PBEsol predicts that C1 N4 Sc5 (I4/m) has a volume of 11.4 Å³ per atom.